Crystal; Space group; System; Theory; Remark; Result
HfAl; Cmcm; stoichiometric crystal; PBEsol + transition-state theory with r2SCAN vibrations; "the same calculation in r2SCAN missed its lab check on diffusion in compounds; a lower path may exist"; "Arrhenius activation energy of the c-axis mass-transport diffusion coefficient of Al (not the tracer coefficient) at 300 °C 3.11 eV; log₁₀(Dc / cm² s⁻¹) for net Al transport at 100 °C (non-tracer) -43.0; log₁₀(Dc / cm² s⁻¹) for net Al transport at 300 °C (non-tracer) -28.3; log₁₀(Dc / cm² s⁻¹) for net Al transport at 400 °C (non-tracer) -24.3"
Re2Al; I4/mmm; 0.2 at.% excess Al; RPBE + transition-state theory with r2SCAN vibrations; "the same calculation in r2SCAN missed its lab check on diffusion in compounds; a lower path may exist"; "Ea(Al, ⊥ c, 300 °C) for net transport, non-tracer 3.28 eV; log10[D_Al (cm² s⁻¹)] for net mass transport, not tracer diffusion, at 100 °C, ⊥ c -47.9; log10[D_Al (cm² s⁻¹)] for net mass transport, not tracer diffusion, at 300 °C, ⊥ c -32.5; log10[D_Al (cm² s⁻¹)] for net mass transport, not tracer diffusion, at 400 °C, ⊥ c -28.2"
intermetallic Al3Ni; Pnma, No. 62; off-stoichiometric, +0.2 at.% Al; r2SCAN + transition-state theory with r2SCAN vibrations; "this method missed its lab check on diffusion in compounds; leaves out a mechanism that could be faster; a lower path may exist"; "local Arrhenius slope at 300 °C, as an activation energy, of the net-transport (not tracer) diffusivity of Al in the b direction 2.14 eV; log₁₀ of the b-axis Al diffusivity for net mass transport (not the tracer diffusivity) in cm²/s at 100 °C -30.5; log₁₀ of the b-axis Al diffusivity for net mass transport (not the tracer diffusivity) in cm²/s at 300 °C -20.4; log₁₀ of the b-axis Al diffusivity for net mass transport (not the tracer diffusivity) in cm²/s at 400 °C -17.6; D0 of Al for net transport (not tracer), ∥ b 0.02 cm²/s; b-axis diffusion activation volume of Al for net transport, not tracer diffusion 0.08 atomic volumes"
intermetallic ZrAl; Cmcm, No. 63; off-stoichiometric, +0.2 at.% Al; r2SCAN + transition-state theory with r2SCAN vibrations; "this method missed its lab check on diffusion in compounds; a lower path may exist"; "Arrhenius activation energy of the c-axis mass-transport diffusion coefficient of Al (not the tracer coefficient) at 300 °C 3.41 eV; log₁₀(Dc / cm² s⁻¹) for net Al transport at 100 °C (non-tracer) -47.8; log₁₀(Dc / cm² s⁻¹) for net Al transport at 300 °C (non-tracer) -31.8; log₁₀(Dc / cm² s⁻¹) for net Al transport at 400 °C (non-tracer) -27.3; D0,c(Al), net-transport diffusivity, not tracer 0.02 cm²/s; Va of D_Al parallel to the c-axis (net-transport diffusivity, not tracer) 0.18 atomic volumes"
intermetallic Al8Mo3; C2/m, No. 12; stoichiometric compound, cell setting with β = 101°; PBEsol + transition-state theory with r2SCAN vibrations; "the same calculation in r2SCAN missed its lab check on diffusion in compounds; a lower path may exist"; "Ea of the net-transport (non-tracer) diffusivity of Al along a at 300 °C 3.15 eV; log10 D_Al (cm²/s) at 100 °C, ∥ a, net transport, not tracer -43.2; log10 D_Al (cm²/s) at 300 °C, ∥ a, net transport, not tracer -28.4; log10 D_Al (cm²/s) at 400 °C, ∥ a, net transport, not tracer -24.3"
intermetallic Al3Li; Pm-3m, No. 221; off-stoichiometric, +0.2 at.% Al; PBEsol + transition-state theory with r2SCAN vibrations; "the same calculation in r2SCAN missed its lab check on diffusion in compounds; a lower path may exist"; "Arrhenius activation energy of the Al net-transport diffusion coefficient (not the tracer one) at 300 °C 1.66 eV; lg D of Al at 100 °C, mass-transport diffusivity rather than tracer diffusivity, D in cm² s⁻¹ -23.5; lg D of Al at 300 °C, mass-transport diffusivity rather than tracer diffusivity, D in cm² s⁻¹ -15.7; lg D of Al at 400 °C, mass-transport diffusivity rather than tracer diffusivity, D in cm² s⁻¹ -13.5"
Al3Lu; Pm-3m; 0.2 at.% excess Al; r2SCAN + transition-state theory with r2SCAN vibrations; "this method missed its lab check on diffusion in compounds; a lower path may exist"; "Arrhenius activation energy of the Al net-transport diffusion coefficient (not the tracer one) at 300 °C 1.71 eV; lg D of Al at 100 °C, mass-transport diffusivity rather than tracer diffusivity, D in cm² s⁻¹ -24.3; lg D of Al at 300 °C, mass-transport diffusivity rather than tracer diffusivity, D in cm² s⁻¹ -16.2; lg D of Al at 400 °C, mass-transport diffusivity rather than tracer diffusivity, D in cm² s⁻¹ -14.0; pre-exponential factor of the net-transport (not tracer) diffusion coefficient of Al 0.07 cm²/s; activation volume for net-transport (non-tracer) diffusion of Al 0.33 atomic volumes"
intermetallic Al4Ca; I4/mmm, No. 139; off-stoichiometric, +0.2 at.% Ca; PBEsol + transition-state theory with r2SCAN vibrations; "the same calculation in r2SCAN missed its lab check on diffusion in compounds; a lower path may exist"; "Ea(Al, ⊥ c, 300 °C) for net transport, non-tracer 0.24 eV; log10[D_Al (cm² s⁻¹)] for net mass transport, not tracer diffusion, at 100 °C, ⊥ c -7.4; log10[D_Al (cm² s⁻¹)] for net mass transport, not tracer diffusion, at 300 °C, ⊥ c -6.3; log10[D_Al (cm² s⁻¹)] for net mass transport, not tracer diffusion, at 400 °C, ⊥ c -6.0"
PtAl2 (platinum dialuminide); Fm-3m, No. 225; off-stoichiometric, +0.2 at.% Al; r2SCAN + transition-state theory with r2SCAN vibrations; "this method missed its lab check on diffusion in compounds; a lower path may exist"; "Arrhenius activation energy of the Al net-transport diffusion coefficient (not the tracer one) at 300 °C 1.42 eV; lg D of Al at 100 °C, mass-transport diffusivity rather than tracer diffusivity, D in cm² s⁻¹ -22.2; lg D of Al at 300 °C, mass-transport diffusivity rather than tracer diffusivity, D in cm² s⁻¹ -15.5; lg D of Al at 400 °C, mass-transport diffusivity rather than tracer diffusivity, D in cm² s⁻¹ -13.6; pre-exponential factor of the net-transport (not tracer) diffusion coefficient of Al 0.001 cm²/s; activation volume for net-transport (non-tracer) diffusion of Al 0.08 atomic volumes"
Os2Al3; I4/mmm; 0.2 at.% excess Al; RPBE + transition-state theory with r2SCAN vibrations; "the same calculation in r2SCAN missed its lab check on diffusion in compounds; a lower path may exist; uses lower magnetic states in which it wasn't relaxed"; "Arrhenius activation energy of the c-axis mass-transport diffusion coefficient of Al (not the tracer coefficient) at 300 °C 3.25 eV; log₁₀(Dc / cm² s⁻¹) for net Al transport at 100 °C (non-tracer) -49.2; log₁₀(Dc / cm² s⁻¹) for net Al transport at 300 °C (non-tracer) -33.8; log₁₀(Dc / cm² s⁻¹) for net Al transport at 400 °C (non-tracer) -29.6"
intermetallic CuAl; C2/m, No. 12; stoichiometric compound, cell setting with β = 125°; RPBE + transition-state theory with r2SCAN vibrations; "the same calculation in r2SCAN missed its lab check on diffusion in compounds; leaves out a mechanism that could be faster; a lower path may exist"; "Ea of the net-transport (non-tracer) diffusivity of Al along a at 300 °C 1.62 eV; log10 D_Al (cm²/s) at 100 °C, ∥ a, net transport, not tracer -22.8; log10 D_Al (cm²/s) at 300 °C, ∥ a, net transport, not tracer -15.1; log10 D_Al (cm²/s) at 400 °C, ∥ a, net transport, not tracer -13.0"
intermetallic Zr4Al3; P6/mmm, No. 191; off-stoichiometric, +0.2 at.% Zr; r2SCAN + transition-state theory with r2SCAN vibrations; "this method missed its lab check on diffusion in compounds; leaves out a mechanism that could be faster; a lower path may exist"; "Arrhenius activation energy of the c-axis mass-transport diffusion coefficient of Al (not the tracer coefficient) at 300 °C 6.34 eV; log₁₀(Dc / cm² s⁻¹) for net Al transport at 100 °C (non-tracer) -81.7; log₁₀(Dc / cm² s⁻¹) for net Al transport at 300 °C (non-tracer) -51.8; log₁₀(Dc / cm² s⁻¹) for net Al transport at 400 °C (non-tracer) -43.5; D0,c(Al), net-transport diffusivity, not tracer 10000 cm²/s; Va of D_Al parallel to the c-axis (net-transport diffusivity, not tracer) 0.51 atomic volumes"
intermetallic Al2Lu; Fd-3m, No. 227; off-stoichiometric, +0.2 at.% Al; PBEsol + transition-state theory with r2SCAN vibrations; "the same calculation in r2SCAN missed its lab check on diffusion in compounds; a lower path may exist"; "Arrhenius activation energy of the Al net-transport diffusion coefficient (not the tracer one) at 300 °C 2.79 eV; lg D of Al at 100 °C, mass-transport diffusivity rather than tracer diffusivity, D in cm² s⁻¹ -36.7; lg D of Al at 300 °C, mass-transport diffusivity rather than tracer diffusivity, D in cm² s⁻¹ -24.4; lg D of Al at 400 °C, mass-transport diffusivity rather than tracer diffusivity, D in cm² s⁻¹ -20.8"
PtAl; P213; 0.2 at.% excess Al; PBEsol + transition-state theory with r2SCAN vibrations; "the same calculation in r2SCAN missed its lab check on diffusion in compounds; a lower path may exist"; "Arrhenius activation energy of the Al net-transport diffusion coefficient (not the tracer one) at 300 °C 2.78 eV; lg D of Al at 100 °C, mass-transport diffusivity rather than tracer diffusivity, D in cm² s⁻¹ -42.6; lg D of Al at 300 °C, mass-transport diffusivity rather than tracer diffusivity, D in cm² s⁻¹ -29.5; lg D of Al at 400 °C, mass-transport diffusivity rather than tracer diffusivity, D in cm² s⁻¹ -25.9"
intermetallic AuAl; P21/m, No. 11; stoichiometric compound, cell setting with β = 92°; PBEsol + transition-state theory with r2SCAN vibrations; "the same calculation in r2SCAN missed its lab check on diffusion in compounds; a lower path may exist"; "local Arrhenius slope at 300 °C, as an activation energy, of the net-transport (not tracer) diffusivity of Al in the b direction 1.67 eV; log₁₀ of the b-axis Al diffusivity for net mass transport (not the tracer diffusivity) in cm²/s at 100 °C -23.9; log₁₀ of the b-axis Al diffusivity for net mass transport (not the tracer diffusivity) in cm²/s at 300 °C -16.0; log₁₀ of the b-axis Al diffusivity for net mass transport (not the tracer diffusivity) in cm²/s at 400 °C -13.8"
intermetallic Ni5Al3; Cmmm, No. 65; exact stoichiometry, axes chosen so that b > a; RPBE + transition-state theory with r2SCAN vibrations; "the same calculation in r2SCAN missed its lab check on diffusion in compounds; a lower path may exist"; "Arrhenius activation energy of the c-axis mass-transport diffusion coefficient of Al (not the tracer coefficient) at 300 °C 2.57 eV; log₁₀(Dc / cm² s⁻¹) for net Al transport at 100 °C (non-tracer) -35.7; log₁₀(Dc / cm² s⁻¹) for net Al transport at 300 °C (non-tracer) -23.6; log₁₀(Dc / cm² s⁻¹) for net Al transport at 400 °C (non-tracer) -20.2"